O vacancy in a stack of orthorhombic Hf0.5Zr0.5O2 between TiN(111) electrodes, in Hf0.5Zr0.5O2 (orthorhombic), d = 4.4 Å from the outer electrode plane at interface 1, bonded neighbors 2 Hf + 1 Zr, 6.3x10^13 cm^-2 by HSE06 (remark: one site in one model; another form of the defect shifts it differently; includes a false magnetism of the electrode; only its sign was checked against measurements) -> change in the barrier to electrons at the gate electrode (positive when the effective work function goes up) 0.14 eV
Cl_O in the TiN(001)–m-ZrO2(010)–TiN(001) capacitor stack with 5.5 surplus O per nm², 2.1 angstrom from the electrode's outer atomic plane at interface no. 1, bonding partners 1 Ti and 2 Zr, 9.2×10¹³ per square centimetre by PBEsol (remark: one site in one model; only its sign was checked against measurements) -> change in the barrier to electrons at the gate electrode (positive when the effective work function goes up) -0.06 eV
N_O in the TiN(001)–m-HfO2(010)–TiN(001) capacitor stack with 3.7 surplus O per nm², 2.1 angstrom from the electrode's outer atomic plane at interface no. 1, bonding partners 2 Hf and 1 Ti, 9.4×10¹³ per square centimetre by HSE06 (remark: one site in one model; only its sign was checked against measurements) -> change in the barrier to electrons at the gate electrode (positive when the effective work function goes up) 0.11 eV
Al_Ta substitutional defect in the TaC(001)/m-HfO2(001)/TaC(001) heterostructure, interface 1, electrode-side interfacial plane, coordination 5 C + 1 O, 7.5×10^13 cm^-2 by PBEsol (remark: one site in one model; includes another atom's leaving its site; another form of the defect shifts it differently; only its sign was checked against measurements) -> change in the barrier to electrons at the gate electrode (positive when the effective work function goes up) 0.20 eV
O site occupied by N in a stack of amorphous Ta2O5 between two TiN(001) contacts, 2.1 angstrom from the electrode's outer atomic plane at interface no. 1, bonding partners 2 Ta and 1 Ti, 8.6×10¹³ per square centimetre by PBEsol (remark: one site in one model; the oxide holds a little charge at the Fermi level; only its sign was checked against measurements) -> change in the barrier to electrons at the gate electrode (positive when the effective work function goes up) 0.02 eV
O on N's site in a stack of monoclinic HfO2(001) between TaN(001) electrodes, 4.3 Å inside the electrode from interface 1, at a site bonded to 6 Ta, 7.5×10¹³ per cm² by PBEsol (remark: one site in one model; includes a wider rearrangement of the stack; only its sign was checked against measurements) -> change in the barrier to electrons at the gate electrode (positive when the effective work function goes up) -0.01 eV
interstitial O in a stack of monoclinic HfO2(010) between Mo(110) electrodes with 5.6 more O per nm², 1.5 Å from the electrode's outer plane at interface 2, 9.4×10¹³ per cm² by PBEsol (remark: one site in one model; only its sign was checked against measurements) -> change in the barrier to electrons at the gate electrode (positive when the effective work function goes up) 0.01 eV
N on O's site in a stack of amorphous Al2O3 between Ru(0001) electrodes, 1.4 Å from the electrode's outer plane at interface 1, at a site bonded to 2 Al + 1 Ru, 10.5×10¹³ per cm² by LAK (remark: one site in one model; the defect moves or rebonds away from this site; only its sign was checked against measurements) -> change in the barrier to electrons at the gate electrode (positive when the effective work function goes up) -0.20 eV
an N vacancy in a stack of amorphous HfO2 and amorphous SiO2 between TiN(001) electrodes with 1.7 more O per nm², in the electrode's outer plane at interface 1 (with the amorphous HfO2), at a site bonded to 5 Ti, 8.6×10¹³ per cm² by r2SCAN (remark: one site in one model; only its sign was checked against measurements) -> change in the barrier to electrons at the gate electrode (positive when the effective work function goes up) -0.08 eV
interstitial H in a W(001)/orthorhombic Hf0.5Zr0.5O2/W(001) stack, 1.4 angstrom from the electrode's outer atomic plane at interface no. 1, 7.5×10¹³ per square centimetre by HSE06 (remark: one site in one model; only its sign was checked against measurements) -> change in the barrier to electrons at the gate electrode (positive when the effective work function goes up) -0.01 eV
Ta replacing Si in the TaN(001) / a-SiO2 / TaN(001) stack with 4.0 O atoms per nm² in excess, interface 1, 2.2 Å from the electrode's outermost plane, site with 4 O neighbours, 8.0×10¹³ per cm² by LAK (remark: one site in one model; the defect moves or rebonds away from this site; includes another atom's leaving its site; another form of the defect shifts it differently; only its sign was checked against measurements) -> change in the barrier to electrons at the gate electrode (positive when the effective work function goes up) -0.06 eV
a Ti vacancy in a stack of amorphous HfO2 between Ti3AlC(001) electrodes, in the electrode's outer plane at interface 1, at a site bonded to 4 Al + 1 C + 1 O, 7.2×10¹³ per cm² by r2SCAN (remark: one site in one model; includes a wider rearrangement of the stack; the oxide holds a little charge at the Fermi level; only its sign was checked against measurements) -> change in the barrier to electrons at the gate electrode (positive when the effective work function goes up) 0.15 eV
H_i in an Mo(110)/a-Al2O3/Mo(110) stack, 2.7 Å into the electrode, measured from interface 1, 8.9×10¹³/cm² by PBEsol (remark: one site in one model; only its sign was checked against measurements) -> change in the barrier to electrons at the gate electrode (positive when the effective work function goes up) 0.02 eV
Ti on Si's site in a stack of amorphous SiO2 between Mo(110) electrodes with 1.8 more O per nm², 2.5 Å from the electrode's outer plane at interface 1, at a site bonded to 4 O, 8.9×10¹³ per cm² by PBEsol (remark: one site in one model; includes another atom's leaving its site; includes a wider rearrangement of the stack; only its sign was checked against measurements) -> change in the barrier to electrons at the gate electrode (positive when the effective work function goes up) 0.14 eV
V_O in a stack of (010) m-HfO2 between Pt(111) electrodes, 2.1 angstrom from the electrode's outer atomic plane at interface no. 1, bonding partners 2 Hf and 1 Pt, 9.4×10¹³ per square centimetre by PBEsol (remark: one site in one model; only its sign was checked against measurements) -> change in the barrier to electrons at the gate electrode (positive when the effective work function goes up) -0.21 eV
Si site occupied by Mg in a stack of amorphous SiO2 between two Ru(0001) contacts with an extra 1.1 O per nm², interface 1, 2.8 Å from the electrode's outermost plane, site with 4 O neighbours, 10.5×10¹³ per cm² by PBEsol (remark: one site in one model; another form of the defect shifts it differently; only its sign was checked against measurements) -> change in the barrier to electrons at the gate electrode (positive when the effective work function goes up) 1.30 eV
W on Si's site in a stack of amorphous SiO2 between W(110) electrodes with 1.8 more O per nm², interface 1, 2.2 Å from the electrode's outermost plane, site with 4 O neighbours, 8.8×10¹³ per cm² by r2SCAN (remark: one site in one model; the defect moves or rebonds away from this site; includes another atom's leaving its site; includes a wider rearrangement of the stack; another form of the defect shifts it differently; only its sign was checked against measurements) -> change in the barrier to electrons at the gate electrode (positive when the effective work function goes up) 0.27 eV
an O vacancy in a stack of amorphous HfO2 between W(110) electrodes with 6.2 more O per nm², 1.4 Å from the electrode's outer plane at interface 2, at a site bonded to 1 Hf + 3 W, 8.8×10¹³ per cm² by HSE06 (remark: one site in one model; only its sign was checked against measurements) -> change in the barrier to electrons at the gate electrode (positive when the effective work function goes up) 0.12 eV
Al site occupied by La in a stack of amorphous Al2O3 between two W(110) contacts with an extra 6.2 O per nm², interface 1, 2.9 Å from the electrode's outermost plane, site with 4 O neighbours, 8.8×10¹³ per cm² by LAK (remark: one site in one model; includes a wider rearrangement of the stack; only its sign was checked against measurements) -> change in the barrier to electrons at the gate electrode (positive when the effective work function goes up) 0.28 eV
V_N in a TaN(001)/a-Al2O3/TaN(001) stack with 4.8 extra O atoms per nm², outermost electrode layer at interface 1, site coordinated by 5 Ta, 8.0×10¹³ cm⁻² by LAK (remark: one site in one model; includes a wider rearrangement of the stack; only its sign was checked against measurements) -> change in the barrier to electrons at the gate electrode (positive when the effective work function goes up) 0.17 eV